Simulation summary

According to DFT-PBEsol, S substituting for Si at the (114)[1-10] symmetric tilt grain boundary in C11b MoSi2 (one solute atom per 0.81 nm²) (remark: not checked against measurements; the fracture surfaces are metastable) has a Rice-Wang ΔW_sep per solute, most favorable free-surface site on either side of the fracture (< 0 embrittling) of -1.62 eV.

At the PBE0-D3(BJ) level, gaseous NbHF4 shows a magnitude of the dipole moment of 0.20 D, a HOMO eigenvalue of -9.83 eV, a calculated frontier orbital energy gap of 6.83 eV, a zero-point energy (ZPE) of 43.4 kJ mol⁻¹, a standard molar entropy at 298 K of 334 J/(mol K) and a strongest IR band position (harmonic) of 707 1/cm.